Simulation summary

1. SnPtTe$_4$, two-dimensional crystal: RPBE ionisation energy 4.80 eV